{"formula": "P3121 GeO2(10-10) on monolayer MoSe2", "xc": "r²SCAN+rVV10", "remark": "this method missed its lab check", "film's static dielectric constant along the surface normal": 6.47}
{"formula": "CuCl(110) [F4̄3m] deposited on Ga₂AsP(100) [P4̄m2] [zincblende (110)], lattice match 3", "xc": "r²SCAN+rVV10", "remark": "this method missed its lab check", "valence band offset (CuCl relative to Ga₂AsP) [eV]": 0.66, "conduction band offset (CuCl relative to Ga₂AsP) [eV]": 0.16}
{"formula": "Ba₀.₅Sr₀.₅TiO₃/PbSn₀.₂₅Ti₀.₇₅O₃, (001) orientation, at the in-plane lattice constant of PbSn₀.₂₅Ti₀.₇₅O₃", "xc": "a dielectric-dependent hybrid + SOC", "valence band offset (Ba₀.₅Sr₀.₅TiO₃ relative to PbSn₀.₂₅Ti₀.₇₅O₃) [eV]": -0.612, "calculated Eg(Ba₀.₅Sr₀.₅TiO₃) [eV]": 3.261, "calculated Eg(PbSn₀.₂₅Ti₀.₇₅O₃) [eV]": 2.601}
{"formula": "Au(110) [Fm3̄m] on InGaAs₂(100) [P4̄m2] [zincblende (110)]", "xc": "r²SCAN+rVV10", "remark": "this method failed a lab check: work of separation", "work per unit area to separate the interface into two free surfaces [J m-2]": 1.51}